Computed values

single Sn atom adsorbed at a close-packed step of Ta(110) by PBEsol (remark: the same calculation in r2SCAN+rVV10 missed its lab check on metal adatoms) → atomic adsorption energy at the ascending step edge, relative to the free atom (negative if bound) -5.324 eV
amorphous phase of In-Ga-Zn-O with 3:1:1 cation stoichiometry, O atom (bonded to 3 In and 1 Zn; 3.09 Å from the defect) at an O vacancy holding one H (charge +1; as H on metal; the missing O was bonded to 2 In and 2 Zn; nearest metals Zn at 1.9 Å, Zn at 1.9 Å, In at 2.1 Å, In at 2.5 Å and Zn at 3.7 Å) by r2SCAN (remark: such values missed their lab check; a learned potential made the glass) → C_Q (e²qQ/h) of ¹⁷O -1.54 MHz, EFG tensor asymmetry 0.77
amorphous In-Zn oxide (In:Zn = 2:1), O atom (bonded to 4 In; 3.50 Å from the defect) at interstitial H (charge +1; as a hydroxyl; nearest metals Zn at 2.5 Å, In at 2.6 Å, In at 2.6 Å, Zn at 2.7 Å and In at 2.8 Å) by LAK on r²SCAN geometries (remark: such values missed their lab check; a learned potential made the glass; the sign means little, as η is near 1) → C_Q (e²qQ/h) of ¹⁷O -1.46 MHz
amorphous In-Zn-O with In:Zn = 5:1, In atom (neighbours O at 2.10, 2.12, 2.15, 2.18 and 2.23 Å; nearest metal In at 3.04 Å; 2.2 Å from the defect) at an O vacancy with one H 3.6 Å away (charge 0; as H on metal; the missing O was bonded to 4 In; the metals nearest to the vacant site are In at 2.0 Å, In at 2.2 Å, In at 2.4 Å, In at 2.5 Å and In at 3.5 Å) by HSE06 on r²SCAN geometries (remark: a learned potential made the glass; it may ionize in a larger cell; this form is never the stable one in HSE06) → spin-up minus spin-down s-electron count in the atomic PAW sphere 0.032 electrons, p-orbital spin population in the atom's PAW sphere 0.028 electrons, d-projected spin population within the atomic PAW sphere 0.010 electrons
α-cristobalite SiO2(101) with OSiMe3 and OH coverages of 2.4 and 2.4 nm⁻², C atom (in a molecule with no bond to the surface; bonded to 2 H, O and C; one of 3 alike) of intact adsorbed (3-aminopropyl)triethoxysilane, coverage 0.61 per nm² by HSE06 ΔSCF on r²SCAN+rVV10 geometries (remark: its lab check passed, but had no case like this; one of several forms of this termination) → E_B(C 1s) (adsorbate-free surface E_vac = 0, calibrated to one experimental line) 291.60 eV
Ge4SeS3 (P-1), interstitial Au, an ordered alloy by r²SCAN+rVV10 → nearest-neighbour Au–S distance, charge state +1 2.31 angstrom, nearest-neighbour Au–Ge distance, charge state -1 2.39 angstrom
gaseous ScCl3(NMe3), name: trichloro(trimethylamine)scandium by ωB97M-V//ωB97X-D3(BJ) → Cl 3p AO contribution to the ionized MO (vertical ionization) 99 %, rms radius of the hole orbital for vertical ionization 2.5 angstrom
single Mo-for-Co substitution in the surface plane of CoSi2(110) with mixed Co/Si termination by RPBE on rescaled rev-vdW-DF2 geometries (remark: the same calculation in rev-vdW-DF2 missed its lab check on pure metals; reference state: metastable, as the impurity lies lower away from the site) → seg. energy (ref. like site at depth 3.8 Å, negative favors this site) -0.77 eV
SiBr3CH3* → SiBr2CH3* + Br* on the Si/Ti-terminated C54-TiSi2(131) surface (lattice parameters a < b < c) by harmonic transition-state theory on r²SCAN+rVV10//rev-vdW-DF2 (remark: the same calculation in rev-vdW-DF2 missed its lab check on barriers) → log₁₀ of the forward rate constant k_f (s⁻¹) at 200 °C 11.5, log₁₀ of the forward rate constant k_f (s⁻¹) at 300 °C 11.8, log₁₀ of the forward rate constant k_f (s⁻¹) at 400 °C 12.0, lg(k_rev/s⁻¹) at 300 °C, site-normalised, unit coverages -8.9, log10 of the reaction probability per incident gas molecule at 300 °C 0.0
perovskite CaTiO3 with 1 Bi for Ca and 1 Sc for Ti in 8 formula units, one quasi-random cell, stress-free by PBEsol (remark: not checked against measurements; the perovskite cell's tilts and polarity may come from its cation order) → ΔE vs. 0.875 CaTiO3 (perovskite) + 0.125 BiScO3 (perovskite) 49.2 meV per formula unit
AlN (0001) face with adsorbed fluorine (F/top-layer Al atomic ratio = 0.75), F atom (bonded to W, and to Al of the surface; one of 2 alike) of intact adsorbed WF6, coverage 1.00 per nm² by HSE06 ΔSCF on r²SCAN+rVV10 geometries (remark: its lab check passed, but had no case like this; the slab has an unscreened polarization field; the slab's own field lowers the top's lines by roughly 0.55 eV against the substrate's; a bond of the surface opens) → E_B(F 1s) (adsorbate-free surface E_vac = 0, calibrated to one experimental line) 693.36 eV
intact Si–Si bond close to the Si4O5N2/Si(001) interface, 1.0 Å into the Si from interface 1, total charge 0, reaction: Si-Si + H2S → Si-SH + H-Si by HSE06 (remark: one path at one site in one model; not checked against measurements) → E_a (forward) 1.79 eV, reverse activation energy 1.09 eV, ΔE_rxn 0.71 eV
amorphous phase of In-Ga-Zn-O with 2:3:1 cation stoichiometry, O atom (bonded to 1 In, 1 Ga and 1 Zn; 3.11 Å from the defect) at an O vacancy holding one H (charge +1; as H on metal; the missing O was bonded to 2 In, 1 Ga and 1 Zn; nearest metals Ga at 2.1 Å, In at 2.2 Å, Zn at 2.3 Å, In at 2.9 Å and Ga at 3.5 Å) by HSE06 on r²SCAN geometries (remark: such values missed their lab check; a learned potential made the glass) → C_Q (e²qQ/h) of ¹⁷O 4.88 MHz
first transition state in the aqueous oxidation of the Si-Ge bond of SiH(GeH3)2-GeH3 (a cluster model of SiGe) by H2O2 with HF, 3 further explicit waters, etchant at 1 mol/L, its parts already together, multistep oxidation; at this point: Si-O forms and 2 H transfers by ωB97M-V/SMD//B3LYP-D4 → bond order (Wiberg) of the Si–Ge linkage to the departing fragment 0.90, intrinsic atomic orbital (IAO) charge on the Si center 0.50 e, leaving-germanium IAO charge 0.19 e, Wiberg bond index (WBI) for the incipient Si–O bond 0.41
diffusion of the pair of substitutional Mn and a vacancy on Al sites along the (112)[1-10] symmetric tilt grain boundary in θ-CuAl2 by RPBE (remark: not checked against measurements; the defect's lowest form includes an antisite, and might come apart) → ΔE_seg (reference: same defect in bulk CuAl2, negative = segregation favored) -1.23 eV
first transition state in the aqueous cleavage of the Si-O bond of SiH(SiH3)2-OH (a cluster model of silicon) by water, 3 further explicit waters, in pure water, associative path; at this point: Si-O forms and 2 H transfers by B3LYP-D4/C-PCM → interatomic distance r(Si-O) for the bond to the departing group 1.735 angstrom, imaginary frequency (absolute value) 682 cm^-1, bond-forming Si–O distance 1.849 angstrom, bond angle between the attacking and departing groups 85 deg